formula  space group  functional  Voigt–Reuss–Hill shear modulus [GPa]  isotropic Young's modulus in the Voigt–Reuss–Hill (VRH) scheme [GPa]  C11 [GPa]  C12 [GPa]  C13 [GPa]  C33 [GPa]
ordered HgS₀.₅Te₀.₅  P3m1  Stillinger-Weber (force field)  16.03  43.49  68.90  40.30  38.88  82.85
Na4CuTl3  P-4m2  PET-OMAD-S (machine-learned potential)  8.45  22.79  39.29  14.40  22.90  28.21